BEEF-vdW on rev-vdW-DF2 geometries gives an ordered monolayer of the thiol C4H10S (R-SH → RS* + H*, R = butyl, H* on a surface anion) on clean AlN(10-10) (3.24 molecules per square nanometre, with 1 in the computational cell) (remark: this kind of calculation missed its lab check; such changes were mostly too negative) a change in work function on coating (the step in the vacuum level, with no band bending) of -0.83 eV.
DFT-r2SCAN gives Sn substituting for Ru in amorphous Ru70Ta30 (sample mean, one value per site) (remark: this method missed its lab check; a learned potential made the glass; other atoms move most in some hops; sites were chosen for an easy hop of the host's atom) an activation energy of the vacancy hop relative to Ru's own (barrier difference less binding) of -0.98 eV.
DFT-HSE06 gives the magnesium–beryllium complex (Mg_Si–Be_Si) in 4H-silicon carbide (4H polytype, charge -1, spin 1/2, on the hexagonal site of Si and the hexagonal site of Si, about C1 symmetry, nucleus: C with 4 Si at 1.88 to 1.91 Å, 2.89 Å from the atom with the most spin) (remark: may be spin-contaminated) an isotropic ¹³C hyperfine coupling a of 14.0 MHz, an axial ¹³C hyperfine coupling b (A∥ = a + 2b) of 9.62 MHz, a net spin on the atom (in its Voronoi cell) of 0.082 electrons, a net s spin on the atom (in its PAW sphere) of 0.004 electrons and a net p spin on the atom (in its PAW sphere) of 0.050 electrons.
B3LYP-D4/C-PCM gives the first transition state in the aqueous cleavage of the W-O bond of WO2(OH)-OWO2OH (a cluster model of WO3) by H3PO4 (1 further explicit water, etchant at 1 mol/L, a path on which the metal first binds the new group; at this point: W-O forms) a W-O distance (bond to the leaving group) of 1.861 Å, a magnitude of the imaginary frequency of 57 cm-1, a W-O distance (forming bond) of 2.887 Å and an angle between the forming bond and the bond to the leaving group of 79 degrees.
PBE0-D3(BJ)/SMD//B3LYP-D4 gives the aqueous cleavage of the Si-O bond of Si(OH)F2-OH by two HF (3 additional explicit water molecules, 1 M preassociated etchant, alternative associative pathway, not the lowest path found) (remark: this method missed its lab check) a Gibbs energy barrier at 25 °C (largest rise from the reactants or any minimum reached first) of 42.5 kJ/mol.
r²SCAN+rVV10 predicts that an unsupported (111) nanosheet comprising 6 cationic layers of orthorhombic Pca21-ZrO2 (polar axis c, with 1 × (OH⁻ added on the positive face and H⁺ added on the negative face), doped with 1 Si for Zr per 46 Å² cell, dopants in the outermost cation layer at the polarization's positive face) (remark: not checked against measurements) has a solution energy (taking up α-cristobalite and giving off monoclinic ZrO2) of 0.655 eV per Si.
DFT-HSE06 predicts that rhodium incorporated on the titanium sublattice in tetragonal strontium titanate [I4/mcm, no. 140] (charge 0, spin 1/2, about C1 symmetry, nucleus: Ti with 6 O at 1.87 to 2.04 Å, 3.95 Å from the atom with the most spin) (remark: hardly checked against measurements for such a metal; some of the distortion may be the host's own) has an isotropic ⁴⁷Ti hyperfine coupling a of 0.76 MHz and an axial ⁴⁷Ti hyperfine coupling b (A∥ = a + 2b) of 0.02 MHz.
r²SCAN-D4/SMD//B3LYP-D4 with no outer waters predicts that the aqueous conversion of [Ba(C10H12N2O8)(H2O)2]²⁻ (roughly dodecahedral, singlet, ligand bound by 2 amine N and 4 carboxyl O) to [Ba(C10H12N2O8)(H2O)3]²⁻ (capped square antiprismatic, singlet, ligand bound by 2 amine N and 4 carboxyl O) (balanced by liquid water; ligand, in any protonation state: ethylenediaminetetraacetate) (remark: not checked against measurements) has a standard Gibbs energy change at 25 °C of 0.3 kJ/mol.
harmonic transition-state theory on RPBE//rev-vdW-DF2 gives CH3CH2I* dissociation to CH2CH2I* + H* on Cl/Rh(111) with 6.0 Cl atoms/nm² (surface cell area 1.01 nm²) (remark: any barrier to entering the layer is left out) a log10 of the reaction probability per collision from the gas (300 °C, if the layer doesn't block it) of -19.1.
r²SCAN+rVV10 gives one NH3 molecule in amorphous GeSe2 (at one cell's lowest site, centred 3.22 Å from the nearest atom of the undisturbed glass, closest contact N to Ge 2.15 Å) (remark: not checked against measurements; a learned potential made the glass; bonds of the glass change) a solution energy (from the free gas, negative if bound) of -0.80 eV and a zero-point correction to the solution energy of 0.11 eV.
ωB97M-V//r²SCAN+rVV10 gives the ligand transfer F* + HBr → Br* + HF, which hands Br to the added Zr atom (originally bonded to 6 F) on β-ZrF4(100) with one ZrF4 adunit (1.54 nm² surface cell) (remark: not checked against measurements) an energy of the most strongly bound state found (relative to the separated reactants) of -0.51 eV and a reaction energy (from the most strongly bound state found to the separated products) of 0.82 eV.
PBEsol on HSE06 geometries gives a rhodium interstitial in monoclinic hafnium oxide [P2_1/c, no. 14] (charge +2, spin 1/2, about Ci symmetry, nucleus: Hf with 7 O at 2.02 to 2.29 Å, 4.72 Å from the atom with the most spin, mean of 2 alike) (remark: hardly checked against measurements for such a metal; the isotropic part lacks core polarization) an isotropic ¹⁷⁷Hf hyperfine coupling a of 6.53 MHz and an axial ¹⁷⁷Hf hyperfine coupling b (A∥ = a + 2b) of 1.75 MHz.
r²SCAN+rVV10 gives the Wulff shape of non-polar orthorhombic (Pbcn) Hf0.5Zr0.5O2 (with water at a chemical potential of -1.0 eV from a free molecule's energy at 0 K, built from the faces (001), (010), (011), (100), (101), (110), (111)) (remark: not checked against measurements) an area share of the (101) faces of 4 %.
LAK on r²SCAN geometries predicts that an In atom (bonded to 5 O; to 6 O without the defect; 3.21 Å from the defect) at an O vacancy (charge +2; the missing O was bonded to 3 Ga; nearest metals Ga at 2.1 Å, Ga at 2.4 Å, Ga at 2.5 Å, In at 3.2 Å and Ga at 3.3 Å) in amorphous In-Ga oxide (In:Ga = 1:2) (remark: such values missed their lab check, which had only other elements; a learned potential made the glass) has a quadrupole coupling C_Q of ¹¹⁵In of -366 MHz.
DFT-HSE06 predicts that the nitrogen–silicon complex (N_i–Si_Ga) in gallium nitride (charge +1, spin 1/2, about Cs symmetry, nucleus: N with 1 N at 1.35 Å, 1 Si at 1.69 Å and 1 Ga at 1.94 Å, part of the defect, 1.35 Å from the atom with the most spin) has an isotropic ¹⁴N hyperfine coupling a of 5.09 MHz, an axial ¹⁴N hyperfine coupling b (A∥ = a + 2b) of 9.27 MHz, a quadrupole coupling eQVzz/h of ¹⁴N of -5.33 MHz, a field-gradient asymmetry η of 0.49, a net spin on the atom (in its Voronoi cell) of 0.154 electrons and a net s spin on the atom (in its PAW sphere) of 0.003 electrons.
HISS gives gallium on the arsenic site near the Al2O3/GaAs(001) interface (As-terminated GaAs) (1.5 Å into the GaAs from interface 2, the lower As-terminated (001) face of GaAs against Al2O3, at a site bonded to 1 Al + 1 As + 2 Ga) (remark: one site in one model; the same calculation in HSE06 missed its lab check) a transition level above valence band of GaAs (-1/-2) of 1.04 eV.
rev-vdW-DF2//r²SCAN+rVV10 predicts that the reaction N-Ta(NtBu)(NEt2)2* + N2H4 → N-Ta(NtBu)(NEt2)(NHNH2)* + HNEt2 (co-reactant's ligand exchange; following N-H* + Ta(NtBu)(NEt2)3 → N-Ta(NtBu)(NEt2)2* + HNEt2; the grafted Ta is bonded to one NH of the surface) on β-Si3N4(0001) with 6.0 NH2 and 6.0 NH per nm² (1.50 nm² cell) (remark: r2SCAN+rVV10 missed its lab check on barriers; a higher saddle may lie on the way; includes a rearrangement after desorption) has an overall barrier (largest rise from any state to a later one, desorption included) of 0.94 eV.
r²SCAN on HSE06 geometries gives N on O's site next to Zr on Si's site in alpha-quartz SiO2 [P3221] (charge +2, spin 1/2, about C1 symmetry, nucleus: Zr with 6 O at 1.87 to 2.89 Å and 1 N at 2.17 Å, part of the defect, 2.17 Å from the atom with the most spin) a quadrupole coupling eQVzz/h of ⁹¹Zr of 25.1 MHz and a net spin on the atom (in its Voronoi cell) of 0.004 electrons.
RPBE on rescaled r²SCAN geometries predicts that a substrate-free layer, 0.73 nm thick, parallel to the (100) plane of AlPt [P2_13, no. 198] (thickness 6 atomic layers, each face terminated by Al and Pt and cut 0.92 Å above the subsurface Al/Pt layer, ordered H adatoms on the top face only, areal density 4.2 nm⁻²) has a density of states at the Fermi level (per atom of the conductor) of 0.340 states/(eV atom).
ωB97X-D3(BJ) gives the ligand-exchange pathway from Nb(CH3)F4 + Al(CH3)3 to Nb(CH3)2F3 + Al(CH3)2F in the gas phase a Nb-C distance (new bond in the first product) of 2.12 Å, a Nb-C Mayer bond order (new bond in the first product) of 1.12, a Hirshfeld charge on the Nb in the first product of 0.98 e, a Al-F distance (new bond in the second product) of 1.67 Å, a Al-F Mayer bond order (new bond in the second product) of 1.06 and a Hirshfeld charge on the Al in the second product of 0.65 e.
r²SCAN+rVV10 gives polar orthorhombic (Pca21) Hf0.5Zr0.5O2 with Y on 12.5% of the cation sites and compensating vacancies on 3.12% of the O sites (Hf14Zr14Y4O62 SQS supercell, one configuration, matched to the polar phase's (111) plane at +2% biaxial strain, own lowest-energy orientation) (remark: the best-oriented polar phase is strongly distorted) a mean Bader charge of Y of 2.25 e, a mean Bader charge of Hf of 2.73 e, a mean Bader charge of Zr of 2.68 e and a mean Bader charge of O of -1.37 e.
DFT-HSE06 gives the sulfur–sulfur complex (S_N–S_N) in zinc-blende boron nitride (minimum-energy configuration at every charge state) (remark: not checked against measurements) a relaxation volume (charge 0) of 21.3 Å³, a slope of the formation energy with tensile biaxial strain in the (001) plane (charge 0, minimum over orientations) of -876 meV/%, a slope of the formation energy with tensile biaxial strain in the (001) plane (charge 0, maximum over orientations) of -809 meV/%, a slope of the formation energy with tensile strain under uniaxial stress along [110] (charge 0, minimum over orientations) of -459 meV/% and a slope of the formation energy with tensile strain under uniaxial stress along [110] (charge 0, maximum over orientations) of -360 meV/%.
transition-state theory on r²SCAN+rVV10 predicts that the reaction O-SnMe3* + H2O → O-SnMe2(OH)* + CH4 (co-reactant's ligand exchange; following O-H* + SnMe4 → O-SnMe3* + CH4; the grafted Sn is bonded to one O of the surface) on hydroxylated cubic bixbyite In2O3(111) with 3.4 bridging OH groups per nm² (1.78 nm² surface cell) (remark: this method missed its lab check on barriers; a higher saddle may lie on the way; the barrier may be largely the molecule's release from another site) has a log10 of the rate constant of crossing the barrier in s⁻¹ (from the adsorbed state, 400 °C) of 0.7.
r²SCAN+rVV10//rev-vdW-DF2 predicts that the reaction SiH2I2* → SiH2I* + I* on Si-terminated PtSi(011) (axes b < a < c) precovered with 15.8 Si per nm² (1.58 nm² cell) (remark: the same calculation in rev-vdW-DF2 missed its lab check on clean surfaces' barriers; the surface itself rearranges; the layer rearranges into a lower form than its reference; the search may have missed a lower arrangement of the layer) has a reverse activation barrier from the separately adsorbed products of 1.51 eV.
PBEsol on rescaled r²SCAN geometries predicts that P bound to the Si vacancy in cobalt monosilicide [P2_13, no. 198] (P adjacent to 7 Co and 6 Si, including the cost of creating the Si vacancy, relative to gas-phase P2 and pure silicon) (remark: not checked against measurements) has a solution energy (without zero-point energy) of -0.73 eV and a solution energy (with zero-point energy from r2SCAN) of -0.70 eV.
rev-vdW-DF2 predicts that CH3C(CH2)CH2* → CH3C(CH)CH2* + H* on η2-CuAl(001) (Al/Cu-terminated, axis convention b < c < a) (remark: not checked against measurements) has a reaction energy (each species adsorbed separately) of 0.43 eV.
r²SCAN on HSE06 geometries predicts that Ga on Al's site next to Hf on Al's site in α-Al2O3 [R-3c] (charge 0, spin 1/2, about C3 symmetry, nucleus: Ga with 3 O at 1.87 Å, part of the defect and with the most spin) (remark: this charge is never the stable one; the isotropic part lacks core polarization; in a test radical the isotropic part was over 25% off the all-electron value) has an isotropic ⁶⁹Ga hyperfine coupling a of 3931 MHz and an axial ⁶⁹Ga hyperfine coupling b (A∥ = a + 2b) of 73.1 MHz.
RPBE//rev-vdW-DF2 gives the cyclo[CH(SiH)CHCHCHCH]* → cyclo[CH(Si)CHCHCHCH]* + H* step on C54-TiSi2(131) (Si/Ti termination, axes a < b < c) (remark: not checked against measurements) a reaction energy (each species adsorbed separately) of -0.02 eV.
r²SCAN+rVV10//rev-vdW-DF2 gives HI on Cp-precovered Ir(111) (1.9 Cp/nm²) (surface cell area 1.61 nm²) (remark: the same calculation in rev-vdW-DF2 missed its lab check on clean surfaces; the layer rearranges into a lower form than its reference; an adsorbed state may be short-lived; the clean surface was searched harder than the layer; the clean surface's cell may differ in width; it binds differently on the clean surface) a change in adsorption energy from the clean surface (positive if weaker) of 0.31 eV.
DFT-r2SCAN predicts that an In atom (bonded to 5 O; 3.64 Å from the defect) at an O vacancy holding one H (charge +1; as H on metal; the missing O was bonded to 2 Ga and 1 Zn; nearest metals Ga at 1.6 Å, Zn at 2.6 Å, Ga at 2.7 Å, Ga at 2.9 Å and Ga at 3.1 Å) in amorphous In-Ga-Zn-O (In:Ga:Zn = 1:2:1) (remark: such values missed their lab check, which had only other elements; a learned potential made the glass) has a quadrupole coupling C_Q of ¹¹⁵In of -110 MHz and a field-gradient asymmetry η of 0.61.
PBE0-D3(BJ) on r²SCAN+rVV10 geometries predicts that the reaction Ga-O + H2 → Ga-H + H-O of one molecule with one Ga-O bond in Ga2O3 glass (for one representative 1.87 Å Ga–O bond, attacked Ga coordinated by 4 O, leaving O by 3 Ga, at 111° and 121° to the breaking bond) (remark: not checked against measurements; a learned potential made the glass; other bonds change too; the search is unsure in glasses with a metal) has an energy of the molecule beside the bond before it reacts (relative to the free gas and the empty glass) of 0.97 eV.
PBEsol ΔSCF on HSE06 geometries gives an N atom (bonded to 1 N at 1.65 Å, 2 Si at 1.75 to 1.86 Å and 1 Ga at 2.10 Å; 3.4 Å from the defect's centre; 1.3 Å into the amorphous Si3N4 from the interface at the metal face (0001) of Al0.25Ga0.75N) at an N dangling bond (backed by two Si and one Al) with Se in place of the N (charge +2; 1.4 Å into the amorphous Si3N4 from the interface at the metal face (0001) of Al0.25Ga0.75N) in a stack of Si3N4/Al0.25Ga0.75N system (polar Al0.25Ga0.75N orientations) (remark: atoms' shifts narrowly missed their lab check; one small model of the interface; includes a wider rearrangement of the stack; its carriers may lie in a trap of the stack's own; a bond of the stack has broken; a final state kept from drawing electrons into an empty level; includes this model's interface dipole) a core-level N 1s binding-energy shift (relative to the mean line inside the Al0.25Ga0.75N without the defect) of 2.42 eV, an initial-state part of the N 1s shift (relative to the mean line inside the Al0.25Ga0.75N without the defect) of 2.39 eV and a final-state (screening) part of the N 1s shift (relative to the mean line inside the Al0.25Ga0.75N without the defect) of 0.03 eV.